DFT results

orthorhombic NiGe (Pnma, orthorhombic), -0.8% biaxial strain in the (001) plane by DFT-PBE → DOS within ~0.2 eV of E_F 0.298 states/eV per atom, total energy per atom referenced to zero strain 1.455 meV per atom, mean biaxial stress (tension positive) -1.860 GPa
Ag1 Au3 (Pm3̄m, cubic), on the lattice of Au3Zn by WC (remark: doubtful) → DOS within ~0.2 eV of E_F 0.258 states/eV per atom, mean Fermi speed 10.10 10⁵ m/s
ordered TiSi₀.₇₅Ge₀.₂₅ (P2/m, monoclinic), +2.4% biaxial strain in the (001) plane by DFT-PBEsol → DOS within ~0.2 eV of E_F 0.529 states/eV per atom, total energy per atom referenced to zero strain 8.081 meV per atom, mean biaxial stress (tension positive) 3.820 GPa
PtAuIn4 (R-3m), +2.25% biaxial strain in the (0001) plane by DFT-r2SCAN → DOS within ~0.2 eV of E_F 0.340 states/eV per atom
Ni4AlAs3 (P-6m2) by DFT-PBEsol → DOS within ~0.2 eV of E_F 0.547 states/eV per atom
Hg2 Pt1 (P4/mmm, tetragonal) by DFT-r2SCAN → DOS within ~0.2 eV of E_F 0.322 states/eV per atom, mean Fermi speed 9.559 10⁵ m/s
Cu1 O2 Zn1 (P4̄m2, tetragonal) by DFT-r2SCAN → DOS within ~0.2 eV of E_F 0.381 states/eV per atom, mean Fermi speed 2.326 10⁵ m/s, spin polarization near the Fermi level -92.70 %, maximum spin magnetic moment on a single atom 0.619 μB
In2 N1 P1 (P3m1, trigonal) by RPBE → DOS within ~0.2 eV of E_F 0.116 states/eV per atom
gamma TiAl, +1% uniaxial strain along [100] by revTPSS → DOS within ~0.2 eV of E_F 0.865 states/eV per atom, mean Fermi speed 3.808 10⁵ m/s, total energy per atom referenced to zero strain 0.744 meV per atom, longitudinal stress in uniaxial tension (+) or compression (−) 1.755 GPa
Sb1 Te3 (R3m, rhombohedral), at 2 GPa by PBE+D3 → DOS within ~0.2 eV of E_F 0.619 states/eV per atom, mean Fermi speed 7.792 10⁵ m/s
Mo3 Si2 Zr3 (R32, rhombohedral) by revTPSS → DOS within ~0.2 eV of E_F 1.056 states/eV per atom
C3 Si3 Sn2 (P3m1, trigonal) by DFT-PBEsol → DOS within ~0.2 eV of E_F 0.308 states/eV per atom
Ba2 Te4 Zr1 (I4/mmm, tetragonal), -0.8% biaxial strain in the (001) plane by DFT-PBEsol (remark: doubtful) → DOS within ~0.2 eV of E_F 0.108 states/eV per atom
Cu2HfVO4 (P4/mmm), at 4 GPa by DFT-PBEsol → DOS within ~0.2 eV of E_F 0.339 states/eV per atom, spin polarization near the Fermi level 35.88 %, maximum spin magnetic moment on a single atom 2.061 μB
ordered In₀.₅Ga₀.₅FeO₃ (P3̄m1, trigonal), spins alternating (0001) planes by DFT-PBEsol → DOS within ~0.2 eV of E_F 0.638 states/eV per atom, maximum spin magnetic moment on a single atom 2.337 μB, energy relative to the ferromagnetically initialized state 3.20 meV per Fe atom
Au2 P1 Pb1 Sb1 (Amm2, orthorhombic), on the lattice of Au2GePSb by DFT-PBEsol → DOS within ~0.2 eV of E_F 0.274 states/eV per atom
Pt2Ni2GeSi3 (Pm) by DFT-PBEsol → DOS within ~0.2 eV of E_F 0.241 states/eV per atom
Pd5B (I4/mmm), +2.4% uniaxial strain along [110], other dimensions held by WC → DOS within ~0.2 eV of E_F 0.724 states/eV per atom
ordered Cd₀.₅Zn₀.₅Bi₂ (F222, orthorhombic) by DFT-PBEsol (remark: doubtful) → DOS within ~0.2 eV of E_F 0.161 states/eV per atom
Fe2Co4InSb (R-3m), +2.25% shear strain between [11-20] and [1-100] by DFT-PBE (remark: doubtful) → DOS within ~0.2 eV of E_F 0.693 states/eV per atom, spin polarization near the Fermi level -49.36 %
I1 Mo1 P1 (P6̄m2, hexagonal) by SCAN → DOS within ~0.2 eV of E_F 0.687 states/eV per atom
L12 LuAl₃ by DFT (LDA) → DOS within ~0.2 eV of E_F 0.314 states/eV per atom
AuAlI4 (R-3m) by r2SCAN+D3(BJ) → DOS within ~0.2 eV of E_F 0.874 states/eV per atom
Hf1 Mo1 N2 (P6̄m2, hexagonal) by DFT-r2SCAN → DOS within ~0.2 eV of E_F 0.228 states/eV per atom, mean Fermi speed 2.330 10⁵ m/s